Computed values

Crystal	Case	Theory	Remark	Shortest interfacial C-O bond, adsorbate C to substrate O [angstrom]
benzene adsorbed on bare RuO2(110)	undissociated, 0.85 molecules/nm²	vdW-DF2	-	1.47
pyrrole adsorbed on Ir(111), with a quarter layer of O in fcc hollows (2×2)	undissociated, 0.98 molecules/nm²	rev-vdW-DF2	a bond of the surface opens	1.35